DFT results

initially bare RuAl(110), after adsorbing 16.0 F per nm², reaction F(g) → F(surface), 1.00 nm² cell
functional: r2SCAN+rVV10
remark: this method missed its lab check; a rebuilt layer, which a real surface needn't reach; r2SCAN+rVV10's magnetism here may be an artefact
mean reaction energy between zero coverage and this coverage: -5.14 eV